Simulation summary

Co2Ni8Ir (space group C2/m, no. 12) / r²SCAN / total DOS at the Fermi energy calculated with SOC 0.93 per eV per atom / cohesive energy with SOC 4.74 eV atom⁻¹
PdPtZn (space group Cmcm, no. 63) / r²SCAN / total DOS at the Fermi energy calculated with SOC 0.43 per eV per atom
HgCrAsO6 (space group P312, no. 149) / r2SCAN+U / total DOS at the Fermi energy calculated with SOC 0.03 per eV per atom
Hf5Ge3N (space group P63/mcm) / r²SCAN / total DOS at the Fermi energy calculated with SOC 0.33 per eV per atom
Y2MnIr4Ga3 (space group P-4m2, no. 115) / r²SCAN / total DOS at the Fermi energy calculated with SOC 0.39 per eV per atom
Ca2RhIr4B4 (space group Fmmm) / r²SCAN / total DOS at the Fermi energy calculated with SOC 0.39 per eV per atom / cohesive energy with SOC 6.12 eV atom⁻¹
Ti6RhBi2 (space group P-62m, no. 189) / r²SCAN / total DOS at the Fermi energy calculated with SOC 0.46 per eV per atom
ScHf2Si2 (space group P4/mbm, no. 127) / r²SCAN / total DOS at the Fermi energy calculated with SOC 0.70 per eV per atom / cohesive energy with SOC 5.85 eV atom⁻¹
Cu2MgSbS4 (space group I-42m) / r²SCAN / total DOS at the Fermi energy calculated with SOC 0.43 per eV per atom
La4IrSn2 (space group C2/m, no. 12) / r²SCAN / total DOS at the Fermi energy calculated with SOC 0.95 per eV per atom
YPtZn3 (space group Cmcm, no. 63) / r²SCAN / total DOS at the Fermi energy calculated with SOC 0.50 per eV per atom / cohesive energy with SOC 3.35 eV atom⁻¹
K2Ag2Au (space group Immm) / r²SCAN / total DOS at the Fermi energy calculated with SOC 0.23 per eV per atom